Compound; Space group; System; Theory; Computed E_g (direct) [eV]; experimental value
Al3P2As; P3m1; uniaxial strain ε = +1% along [0001]; HSE06@PBE; 3.257; -
Li3AgF4; R-3m; -; DFT-PBE; 2.489; -
SnO2; C2/c; -; DFT-PBE; 1.230; SnO2 (tetragonal, P42/mnm): band gap 3.6 eV
nitratine (NaNO3); R-3c; +1.5% biaxial strain in the (0001) plane; HSE06@PBE; 5.441; -